First-principles data

binary-encounter-Bethe (BEB) theory on G0W0 levels//ωB97X-D3(BJ) gives gaseous FeF(CO)2 (name: dicarbonylfluoroiron) (remark: not checked against measurements; a ground state's spin is unsure) a peak total electron-impact ionization cross section of 11.2 Å² and an electron energy at the peak of the ionization cross section of 104 eV.

binary-encounter-Bethe (BEB) theory on Hartree-Fock orbitals with an ωB97M-V threshold predicts that gaseous YH(NEtMe)2 (name: bis(ethylmethylamido)hydridoyttrium) (remark: not checked against measurements) has a peak total electron-impact ionization cross section of 25.8 Å² and an electron energy at the peak of the ionization cross section of 74 eV.

binary-encounter-Bethe (BEB) theory on G0W0 levels//ωB97X-D3(BJ) gives gaseous Ru(CO)3(N2) (name: tricarbonyl(dinitrogen)ruthenium) (remark: not checked against measurements) a peak total electron-impact ionization cross section of 18.5 Å² and an electron energy at the peak of the ionization cross section of 86 eV.

binary-encounter-Bethe (BEB) theory on Hartree-Fock orbitals with an ωB97M-V threshold predicts that gaseous GeH3(iPr) (name: isopropylgermane) (remark: this method missed its lab check) has a peak total electron-impact ionization cross section of 12.6 Å².

binary-encounter-Bethe (BEB) theory on Hartree-Fock orbitals with an ωB97M-V threshold gives gaseous Ga(OiPr)2 (name: diisopropoxogallium) (remark: this method missed its lab check) a peak total electron-impact ionization cross section of 21.2 Å².

binary-encounter-Bethe (BEB) theory on G0W0 levels//ωB97X-D3(BJ) predicts that gaseous MoO(NH2)2 (name: diamidooxomolybdenum) (remark: not checked against measurements; a ground state's spin is unsure) has a peak total electron-impact ionization cross section of 13.1 Å² and an electron energy at the peak of the ionization cross section of 76 eV.

binary-encounter-Bethe (BEB) theory on G0W0 levels//ωB97X-D3(BJ) predicts that gaseous MgPhCl (name: chloro(phenyl)magnesium) (remark: this method missed its lab check) has a peak total electron-impact ionization cross section of 20.6 Å².

binary-encounter-Bethe (BEB) theory on Hartree-Fock orbitals with an ωB97M-V threshold predicts that gaseous SnMe3(acac) (name: (acetylacetonato)trimethyltin) (remark: this method missed its lab check) has a peak total electron-impact ionization cross section of 26.3 Å².

binary-encounter-Bethe (BEB) theory on G0W0 levels//ωB97X-D3(BJ) gives gaseous Cu(NMe2)2 (name: bis(dimethylamido)copper) (remark: not checked against measurements) a peak total electron-impact ionization cross section of 21.6 Å² and an electron energy at the peak of the ionization cross section of 79 eV.

binary-encounter-Bethe (BEB) theory on Hartree-Fock orbitals with an ωB97M-V threshold predicts that gaseous GeH3I (name: iodogermane) (remark: this method missed its lab check) has a peak total electron-impact ionization cross section of 10.3 Å².

binary-encounter-Bethe (BEB) theory on G0W0 levels//ωB97X-D3(BJ) gives gaseous BH2(CF3) (name: (trifluoromethyl)borane) (remark: this method missed its lab check) a peak total electron-impact ionization cross section of 7.40 Å².